Simulation summary

According to DFT (PBEsol), tetragonal Ca5SrZn4 (P4/mmm, No. 123) has an E_form of -0.16 eV atom⁻¹. At the SevenNet-l3i5 (machine-learned potential) level, orthorhombic Au2Bi2O2SSe (Imma, No. 74) shows an E_form of -0.62 eV atom⁻¹. At the PET-OMAD-S (machine-learned potential) level, monoclinic GaLa2Se4Y3 (Cm, No. 8) shows an E_form of -1.64 eV atom⁻¹. At the SevenNet-l3i5 (machine-learned potential) level, CdBeZnHgTe4 (I-4) shows an E_form of -0.37 eV atom⁻¹. According to DFT (PBEsol), CsPbInBr5Cl (P1) has an E_form of -1.26 eV atom⁻¹. At the SevenNet-0+D3(BJ) (machine-learned potential) level, BaCaF2 (R-3m) (remark: doubtful: it relaxed to a cell whose proportions differ from the given one's by over 8%) shows an E_form of -2.89 eV atom⁻¹. At the DFT (PBEsol) level, Co3RuNi2Ga6 (I4mm) shows an E_form of -0.36 eV atom⁻¹. At the r2SCAN+D3(BJ) level, a 2D sheet of rhombohedral SSb2Se2 (R-3m, No. 166) (number of layers: 1) shows an E_form of -0.24 eV atom⁻¹.